Computed values

- amorphous In-Zn-O with In:Zn = 1:1, O atom (bonded to 2 In and 1 Zn at 1.92 to 2.11 Å), pristine structure from quench run 5: LAK on r2SCAN geometries (remark: such values missed their lab check; a learned potential made the glass) ¹⁷O quadrupole coupling constant (C_Q) 3.04 MHz
- amorphous In<sub>2</sub>O<sub>3</sub>, O atom (bonded to 3 In; 2.99 Å from the defect) at interstitial H (charge -1; as H on metal; nearest metals In at 1.7 Å, In at 3.1 Å, In at 3.1 Å, In at 3.2 Å and In at 3.5 Å): HSE06 on r2SCAN geometries (remark: such values missed their lab check; a learned potential made the glass; usually not the lowest form at this charge; includes a lasting rearrangement of the glass) ¹⁷O quadrupole coupling constant (C_Q) 6.13 MHz
- amorphous In-Ga-O with In:Ga = 3:1, O atom (bonded to 3 In; 3.93 Å from the defect) at interstitial H (charge -1; as a hydroxyl; nearest metals In at 2.5 Å, In at 2.5 Å, In at 2.8 Å, In at 3.0 Å and In at 3.3 Å): LAK on r2SCAN geometries (remark: such values missed their lab check; a learned potential made the glass; it may ionize in a larger cell; metals trap two of the electrons, and in HSE06 such forms are almost never as stable as charge +1; includes a lasting rearrangement of the glass) ¹⁷O quadrupole coupling constant (C_Q) 3.64 MHz
- amorphous In-Ga-O with In:Ga = 2:1, O atom (bonded to 2 In and 2 Ga; 2.65 Å from the defect) at interstitial H (charge -1; as H on metal; nearest metals In at 1.8 Å, Ga at 2.5 Å, Ga at 2.8 Å, Ga at 2.9 Å and Ga at 3.0 Å): HSE06 on r2SCAN geometries (remark: such values missed their lab check; a learned potential made the glass; usually not the lowest form at this charge; includes a lasting rearrangement of the glass) ¹⁷O quadrupole coupling constant (C_Q) -3.86 MHz
- amorphous In-Zn oxide (In:Zn = 2:1), O atom (bonded to 2 In and 2 Zn; 2.05 Å from the defect) at interstitial H (charge -1; as a hydroxyl; nearest metals Zn at 2.3 Å, Zn at 2.4 Å, Zn at 2.7 Å, In at 2.7 Å and In at 3.0 Å): HSE06 on r2SCAN geometries (remark: such values missed their lab check; a learned potential made the glass; it may ionize in a larger cell; metals trap two of the electrons, and in HSE06 such forms are almost never as stable as charge +1; the sign means little, as η is near 1) ¹⁷O quadrupole coupling constant (C_Q) 2.07 MHz
- amorphous Ga-Zn oxide (Ga:Zn = 5:1), O atom (bonded to 4 Ga at 1.88 to 2.14 Å), defect-free, quenched sample 7: r2SCAN with semicore states (remark: such values missed their lab check; a learned potential made the glass) ¹⁷O quadrupole coupling constant (C_Q) -1.82 MHz
- amorphous In-Ga-O with In:Ga = 1:5, O atom (bonded to 1 In and 2 Ga; 3.82 Å from the defect) at an O vacancy holding two H (charge +2; as one H on metal and a hydroxyl; the missing O was bonded to 1 In and 2 Ga; nearest metals Ga at 1.8 Å, Ga at 1.9 Å, In at 2.5 Å, Ga at 3.2 Å and Ga at 3.6 Å): LAK on r2SCAN geometries (remark: such values missed their lab check; a learned potential made the glass) ¹⁷O quadrupole coupling constant (C_Q) 4.75 MHz
- a-InGaZnO (In:Ga:Zn = 1:1:4), O atom (bonded to 1 In, 1 Ga and 1 Zn; 2.76 Å from the defect) at interstitial H (charge +1; as a hydroxyl; nearest metals Zn at 2.4 Å, Ga at 2.4 Å, Zn at 2.6 Å, In at 2.7 Å and Ga at 3.3 Å): HSE06 on r2SCAN geometries (remark: such values missed their lab check; a learned potential made the glass; includes a lasting rearrangement of the glass) ¹⁷O quadrupole coupling constant (C_Q) 5.69 MHz
- amorphous In-Zn oxide (In:Zn = 1:3), O atom (bonded to 5 Zn; to 4 Zn without the defect; 2.71 Å from the defect) at an O vacancy (charge +2; the missing O was bonded to 4 Zn; nearest metals Zn at 1.5 Å, Zn at 1.9 Å, Zn at 2.8 Å, Zn at 2.9 Å and Zn at 3.0 Å): r2SCAN meta-GGA (remark: such values missed their lab check; a learned potential made the glass; includes a lasting rearrangement of the glass) ¹⁷O quadrupole coupling constant (C_Q) -3.05 MHz, EFG asymmetry parameter η 0.68
- a-InGaZnO (In:Ga:Zn = 1:2:1), O atom (bonded to 1 In and 2 Ga; 3.02 Å from the defect) at interstitial H (charge -1; as H on metal; nearest metals Ga at 1.6 Å, In at 2.1 Å, Zn at 2.9 Å, Zn at 3.4 Å and Zn at 3.4 Å): LAK on r2SCAN geometries (remark: such values missed their lab check; a learned potential made the glass; usually not the lowest form at this charge; includes a lasting rearrangement of the glass) ¹⁷O quadrupole coupling constant (C_Q) 3.58 MHz
- a-InGaZnO (In:Ga:Zn = 3:2:1), O atom (bonded to 1 In and 2 Ga; 3.27 Å from the defect) at interstitial H (charge -1; as a hydroxyl; nearest metals Ga at 2.3 Å, Zn at 2.6 Å, In at 2.7 Å, Ga at 2.7 Å and Ga at 3.0 Å): LAK on r2SCAN geometries (remark: such values missed their lab check; a learned potential made the glass; it may ionize in a larger cell; metals trap two of the electrons, and in HSE06 such forms are almost never as stable as charge +1) ¹⁷O quadrupole coupling constant (C_Q) 4.87 MHz
- amorphous In-Zn-O with In:Zn = 1:2, O atom (bonded to 1 In and 3 Zn; 3.90 Å from the defect) at interstitial H (charge +1; as a hydroxyl; nearest metals In at 2.5 Å, In at 2.5 Å, In at 2.6 Å, In at 2.7 Å and In at 3.5 Å): r2SCAN meta-GGA (remark: such values missed their lab check; a learned potential made the glass; includes a lasting rearrangement of the glass) ¹⁷O quadrupole coupling constant (C_Q) 2.40 MHz, EFG asymmetry parameter η 0.75
- a-InGaZnO (In:Ga:Zn = 1:3:6), O atom (bonded to 3 Ga at 1.86 to 2.00 Å), pristine structure from quench run 5: LAK on r2SCAN geometries (remark: such values missed their lab check; a learned potential made the glass) ¹⁷O quadrupole coupling constant (C_Q) 3.54 MHz
- a-InGaZnO (In:Ga:Zn = 2:1:1), O atom (bonded to 1 In, 1 Ga and 1 Zn; 2.73 Å from the defect) at an O vacancy with one H 2.9 Å away (charge -1; as H on metal; the missing O was bonded to 2 In, 1 Ga and 1 Zn; the metals nearest to the vacant site are Ga at 1.6 Å, In at 1.9 Å, Zn at 2.3 Å, In at 2.3 Å and Zn at 3.0 Å): LAK on r2SCAN geometries (remark: such values missed their lab check; a learned potential made the glass; it may ionize in a larger cell; metals trap two of the electrons, and in HSE06 such forms are almost never as stable as charge +1) ¹⁷O quadrupole coupling constant (C_Q) 4.81 MHz
- amorphous In-Ga-Zn oxide (In:Ga:Zn = 2:3:1), O atom (bonded to 1 In and 2 Ga; 3.70 Å from the defect) at an O vacancy (charge 0; the missing O was bonded to 2 In and 1 Ga; nearest metals Ga at 1.5 Å, In at 2.4 Å, In at 2.5 Å, Zn at 2.9 Å and Ga at 2.9 Å): HSE06 on r2SCAN geometries (remark: such values missed their lab check; a learned potential made the glass) ¹⁷O quadrupole coupling constant (C_Q) 5.07 MHz
- InGaZnO<sub>4</sub> (amorphous, quench rate = 3 K/ps), O atom (bonded to 1 In and 3 Zn; 3.58 Å from the defect) at an O vacancy holding one H (charge -1; as H on metal; the missing O was bonded to 2 In and 1 Zn; nearest metals In at 1.8 Å, In at 1.9 Å, Zn at 2.2 Å, Ga at 3.3 Å and Zn at 3.5 Å): LAK on r2SCAN geometries (remark: such values missed their lab check; a learned potential made the glass; it may ionize in a larger cell; metals trap two of the electrons, and in HSE06 such forms are almost never as stable as charge +1) ¹⁷O quadrupole coupling constant (C_Q) -2.15 MHz